- Pt2CuAl (Pmmm, #47), neutral Pt-site vacancy (VPt), calculated in a cell of 32 atoms: r2SCAN mean density of states in a window of roughly ±0.4 eV centred on E_F 0.253 states/eV per atom